First-principles data

Task: estimate the DFT (PBEsol) result for substitutional gallium on the germanium site (next to 5 Ni and 4 Pt) in PtNi<sub>3</sub>Ge<sub>2</sub> (#99) (1 out of 8).
Answer: DOS near E<sub>F</sub> (about ±0.4 eV) 0.279 states/eV per atom

Task: estimate the GW (G0W0 from r2SCAN) result for CdHg<sub>2</sub>S<sub>3</sub>(100) surface (#119) (slab thickness = 4.1 Å).
Answer: theoretical VBM–CBM gap 3.30 eV

Q: What does r2SCAN+rVV10 give for Cu<sub>2</sub>ZnSiO<sub>4</sub>(010) surface (#12) (slab thickness = 7.0 Å)?
A: The CBM depth below vacuum is 3.67 eV.

Q: What does DFT-LDA give for Sc<sub>5</sub>C (#166)?
A: The DOS near E<sub>F</sub> (about ±0.4 eV) is 1.369 states/eV per atom.

Q: What does DFT (PBEsol) give for Ti12CuNi3 (I4/mmm)?
A: The polycrystalline longitudinal sound velocity is 6.026 km/s, the S-wave velocity of the polycrystalline material is 3.024 km/s and the Θ<sub>D</sub> (elastic) is 411.0 K.

Q: What does PET-OMat-S+D3(BJ) (machine-learned potential) give for MgAl<sub>2</sub>Se<sub>2</sub>Te<sub>2</sub> (#5)?
A: The bulk modulus B is 34 GPa.

Task: estimate the DFT (PBEsol) result for a neutral missing strontium atom (site 4 of 4) in Sr<sub>3</sub>Mg<sub>2</sub> (#123) (40-atom supercell).
Answer: DOS near E<sub>F</sub> (about ±0.4 eV) 1.014 states/eV per atom

Task: estimate the DFT (r2SCAN) result for substitutional niobium on the yttrium site in M'-YTaO<sub>4</sub> (1 out of 4) (remark: doubtful).
Answer: maximum site-projected spin moment 1.159 μB

Task: estimate the r2SCAN+SOC result for BaCuSi(001) surface (#198) (slab thickness = 9.8 Å).
Answer: E<sub>vac</sub> − E<sub>F</sub> 2.85 eV

Task: estimate the DFT (PBEsol) result for Ta8Ir8Al15Pb (I4mm).
Answer: DOS near E<sub>F</sub> (about ±0.4 eV) 0.300 states/eV per atom

Task: estimate the DFT-LDA result for a neutral missing yttrium atom (site 2 of 2) in Y<sub>8</sub>Si<sub>5</sub>As (#82) (28-site supercell, all Δμ = 0 relative to the elemental phases) (remark: doubtful: it includes the strain energy of another functional's geometry).
Answer: energy of formation 3.37 eV

Q: What does r2SCAN+SOC give for Nb<sub>2</sub>Sn(001) surface (#139) (slab thickness = 4.5 Å)?
A: The DOS near E<sub>F</sub> (about ±0.2 eV) is 1.213 states/eV per atom.